DFT results

Formula, Space group, System, Method, Remark, Result
shorted metal-ferroelectric-metal structure of Pca2_1 Hf0.5Zr0.5O2(111) with Ru(0001) as top and bottom electrodes, -, "6 cation planes thick, ordered alloy, hcp Ru strained to fit the film, abrupt single-domain model, polarization counted from cubic fluorite, with Ge in place of all the outermost cations at its top interface, polarized away from the top interface", PBEsol with a finer k-mesh on r2SCAN+rVV10 geometries, the same calculation in HSE06 missed its lab check, conduction-band offset from the electrode Fermi level (P away from the interface) 2.14 eV; n-type Schottky barrier with polarisation pointing towards the interface 1.75 eV; E_F − E_V at the interface that the polarisation points away from 1.78 eV; hole barrier Φ_h at the interface with positive bound polarization charge 2.17 eV
monoclinic hafnium oxide, No. 14, "S_O–Si_Hf center, charge 0, on the O site with 4 Hf at 2.14 to 2.25 Å, atom: S with 1 Si at 2.20 Å, 3 Hf at 2.50 to 2.61 Å and 4 O at 2.66 to 2.84 Å, part of the defect", HSE06 ΔSCF on r2SCAN geometries, "such values missed their lab check, which had only other elements", S 2p binding energy minus that of sulfur substituting for oxygen in charge state 0 0.64 eV